First-principles data

r2SCAN gives Sb on an InAlP2(110) substrate a γ_int of 0.624 J/m^2.

r2SCAN predicts that Pt on an InP(110) substrate has a γ_int of -1.20 J/m^2.